When atomic C on O-precovered Rh(211) (7.5 O/nm²) (A = 1.07 nm²) is calculated with rev-vdW-DF2 (remark: this method missed its lab check on clean surfaces; the layer rearranges into a higher form than its reference, and a lower one may exist), the formation energy relative to CH4(g) and H2(g) is 1.36 eV and the shift in adsorption energy vs. the clean surface (positive if weaker) is 0.43 eV.
When surface-bound Ru(c-C(CHCH3)CHCHCHCHCH) on Ru (10-11) is calculated with optB88-vdW//rev-vdW-DF2 (remark: the same calculation in rev-vdW-DF2 missed its lab check), the formation energy with Ru(s), CH4(g) and H2(g) as reference states is 5.82 eV.
We ran r2SCAN+rVV10//rev-vdW-DF2 on IrH(PF3)2 on Ir(111) (remark: the same calculation in rev-vdW-DF2 missed its lab check; some starts fell apart, so it may be short-lived) and found that its formation energy referenced to solid Ir and gas-phase HF, PH3 and H2 is -6.32 eV.
When CH2C(O)CHC(CH)O on Mo(111) is calculated with RPBE//rev-vdW-DF2 (remark: the same calculation in rev-vdW-DF2 missed its lab check), the E_f [CH4(g)/H2O(g)/H2(g) reference] is 5.59 eV.
When substitutional F at the O site in amorphous InGaZnO4 (Fermi energy at the conduction band edge, ½F2 and ½O2 reference states, O site formerly bound to Ga (1.84 Å), Zn (1.96 Å), In (2.19 Å)) is calculated with r2SCAN (remark: a learned potential made the glass; not checked against measurements; one site in one model; in a larger cell the conduction band may take its electrons), the formation energy in charge state -1 is 1.53 eV.
We ran r2SCAN+rVV10//rev-vdW-DF2 on SiIOH adsorbed on Si-terminated tetragonal MoSi2(112) (remark: the same calculation in rev-vdW-DF2 missed its lab check) and found that its formation energy (gas-phase reference states: H2O, SiH4, HI, H2) is -2.43 eV.
We ran RPBE//rev-vdW-DF2 on the SiH2OCH(CH3)2–TiSi2(131) adsorption system (Strukturbericht C54 substrate, Si/Ti termination, Miller indices in the a < b < c setting) (remark: the same calculation in rev-vdW-DF2 missed its lab check) and found that its formation energy (gas-phase reference states: CH4, H2O, SiH4, H2) is 0.94 eV.